Calculated properties

Al5GaN2P3As (space group Cm) was studied in GGA-PBEsol, where its ΔE_mix vs. Cm Ga₆N₂P₃As and Cm Al₆N₂P₃As equals 16.91 meV atom⁻¹.